Simulation summary

Q: What does PBE+D3 give for a sheet of rhombohedral Bi2S3 in R-3m (thickness of 2 layers)?
A: The ionization energy is 6.34 eV.

Task: estimate the DFT (PBE) result for a rhombohedral PdAu(11-20) slab in R-3m (d_slab = 5.6 Å) (remark: doubtful).
Answer: N(E) within ~0.2 eV of EF 0.958 states/eV per atom

Q: What does PBE+D3(BJ) give for rhombohedral ordered In0.5Al0.5P0.5Sb0.5 in R3m?
A: The calculated band gap Eg is 0.15 eV.

Q: What does DFT-LDA give for monoclinic ordered Hf0.5Ti0.5N in C2/m?
A: The formation energy per atom is -2.17 eV/atom.